crystal, space group, case, functional, result
Cd3S2Se, P3m1, "(11-20) surface, 8.5 Å film", HSE06@PBE, electron affinity χ 4.2 eV
TaNb2CN2, "P3m1, trigonal", -, PET-OMat-S (machine-learned potential), C44 167.9 GPa; ν_VRH 0.242